Calculated properties

Q: What does r²SCAN+D3(BJ) give for In2AlB3P3Sb3 [#157]?
A: The V/N is 21 Å³ per atom.

Q: What does r²SCAN+SOC give for AlCsTe2 [#15] (remark: doubtful: it includes the strain energy of another functional's geometry)?
A: The formation enthalpy is -1.0 eV/atom.

Task: estimate the DFT (r2SCAN) result for Sn incorporated on the Ca sublattice in scheelite-type MoCaO4 [#88] (1 out of 4).
Answer: lattice parameter a 5.264 angstrom, cell length c 11.47 angstrom, mean dopant-site bond length (CN = 8) 2.513 angstrom and atomic volume change ΔΩ/Ω_0 2.230 %

Task: estimate the DFT (r2SCAN) result for the (10-11) facet of In4PdPt2 [#166] (d_slab = 7.2 Å) (remark: doubtful: the k-mesh, or the interpolation on it, may be too coarse).
Answer: electronic DOS in a window of about ±0.2 eV centered on the Fermi energy 0.396 states/eV per atom

Q: What does DFT-PBEsol give for Ni incorporated on the Cr sublattice in Pt5Cr [#38] (1 out of 6)?
A: The substitution energy E_sub is 0.7 eV.

Q: What does vdW-DF3-opt1 give for a neutral Si-on-Sn antisite (site 4 of 5) in Si6GeSn5 [#8] (36-site supercell)?
A: The electronic DOS in a window of about ±0.4 eV centered on the Fermi energy is 0.109 states/eV per atom.

Q: What does DFT (r2SCAN) give for PdAgO2 [P2/m]?
A: The V/N is 13 Å³ per atom.

Q: What does r²SCAN+SOC give for Sb incorporated on the Si sublattice in D88 Ti5Si3 (1 out of 18)?
A: The electronic DOS in a window of about ±0.4 eV centered on the Fermi energy is 0.660 states/eV per atom.

Q: What does r²SCAN-L give for P incorporated on the B sublattice in CrB4 [#71] (1 out of 24) (remark: doubtful: it includes the strain energy of another functional's geometry)?
A: The substitution energy E_sub is 1.7 eV.

Q: What does DFT (LDA) give for a (001) thin film of HfSi (approximately 8 Å thick)?
A: The electronic DOS in a window of about ±0.2 eV centered on the Fermi energy is 0.811 states/eV per atom.

Task: estimate the DFT (r2SCAN) result for As incorporated on the Te sublattice in CaGeTe2 [#166] (1 out of 14).
Answer: lattice parameter a 4.328 angstrom, cell length c 21.82 angstrom, mean dopant-site bond length (CN = 6) 2.869 angstrom and atomic volume change ΔΩ/Ω_0 -1.481 %

Task: estimate the SevenNet-l3i5 (machine-learned potential) result for Mn2GaLiO6 [#146].
Answer: arithmetic mean of the Voigt and Reuss shear moduli 73.52 GPa, polycrystalline Young's modulus (Hill) 187.5 GPa, C11 246.5 GPa, C12 99.08 GPa, C13 83.12 GPa and C33 230.8 GPa